Crystal; Space group; System; Theory; Remark; Result
hydroxylated monoclinic ZrO2(-111) surface (4.5 bridging OH/nm²); -; "surface Zr atom (bonded to 7 O and H, and to Si of the adsorbate; 1.2 Å below the adsorbate-free surface's top heavy atom) beside reacted SiH2I2 (split into SiH2 (on O and Zr), I (on Zr) and I (with no bond to the surface)), θ = 0.75 nm⁻²"; HSE06 ΔSCF on r2SCAN+rVV10 geometries; "its lab check passed, but had no case like this; other products may be lower; less sure, as electrons probably drifted into a level that the hole pulls down; less sure for a transition metal in a compound"; XPS chemical shift of Zr 3d5/2 from the substrate component 0.32 eV
uncharged 180° domain wall in an NbOI2-type monolayer of NbOI2; -; at +4% strain along the metal-oxygen chain axis with the other axis held, started within a pair of chains, two walls per 4 cells; r2SCAN+rVV10; "not checked against measurements; the wall may be at a saddle, and functionals differ widely"; "domain-wall energy per unit length (negative when stripes are favoured) 2.42 meV/Å; wall width (from the steepest gradient between rows) 3.1 Å; maximum polar displacement between domain walls normalized to the single-domain value 1"
amorphous InGaZnO_x (In/Ga/Zn molar ratio 5/1/3); -; "Zn atom (bonded to 4 O; 2.33 Å from the defect) at interstitial H (charge -1; as H on metal; nearest metals In at 1.8 Å, In at 2.1 Å, Zn at 2.3 Å, In at 3.2 Å and In at 3.3 Å)"; DFT (r2SCAN); "such values missed their lab check; a learned potential made the glass; usually not the lowest form at this charge; includes a lasting rearrangement of the glass"; "⁶⁷Zn NQCC (C_Q) -24.0 MHz; quadrupolar asymmetry 0.55"
BN; No. 216; Zn interstitial (Zn_{i}), +2 charge state, 1 × 10²⁰ defects per cm³, excluding phonon scattering by free carriers; HSE06 (partly with r2SCAN force constants) + T-matrix and Boltzmann transport; "the same calculation in r2SCAN missed its lab check on dopants that give free carriers; the defect's scattering is probably a little low; from a small supercell, whose images affect the defect strongly"; "average phonon-defect scattering rate at 3 THz 1.5 ns⁻¹; average phonon-defect scattering rate at 4 THz 13 ns⁻¹; average phonon-defect scattering rate at 6 THz 130 ns⁻¹; average phonon-defect scattering rate at 8 THz 240 ns⁻¹; average phonon-defect scattering rate at 12 THz 100 ns⁻¹; average phonon-defect scattering rate at 16 THz 190 ns⁻¹"